Computed values

1. NiAl in Pm-3m, Ir on Ni's site, rich limits set by the pure elements or spontaneous vacancies, ignoring other compounds: RPBE on r2SCAN geometries (remark: not checked against measurements) solution energy (Ni-rich, Ir from bulk Ir) -0.42 eV, solution energy (Al-rich, Ir from bulk Ir) -1.46 eV